Computed values

Task: estimate the ωB97M-V//r2SCAN+rVV10 result for the reaction [C11H19O2]* + Mo(CO)6 → [C11H19O2]Mo(CO)5* + CO at a full inhibitor layer of 2,2,6,6-tetramethyl-3,5-heptanedione (enol) (bound by Hthd + OH* → C11H19O2* + H2O; 1.4 per nm²) on a-SiO₂ (4.1 OH/nm²) (cell footprint 1.45 nm²) (remark: not checked against measurements; an unconfirmed saddle; one patch of a glass that a learned potential made; the reference layer relaxed to a lower form; the slab has a lower form).
Answer: transition-state level, with the zero of energy at the separated reactants 1.40 eV and activation barrier from the adsorbed state 2.04 eV

Q: What does r2SCAN on r2SCAN+rVV10 geometries give for a Ta atom (in Cl4Ta; bonded to 4 Cl, and to 2 O of the surface) of reacted TaCl5 (split into Cl4Ta (on In and O) and Cl (on Ga)) on a-InGaZnO₄ (6.9 OH/nm²) (surface coverage 0.86 nm⁻²) (remark: one small patch, and a learned potential made the glass; the surface is metastable, as it has a lower form; other products may be lower)?
A: The Bader effective charge of tantalum in the ground state is 2.70 e, the Bader charge of Ta with the core hole (hole charge included) is 2.45 e and the extra electrons in the adsorbate's Bader volumes with the core hole relative to the ground state (overestimate of charge transfer) is 0.52.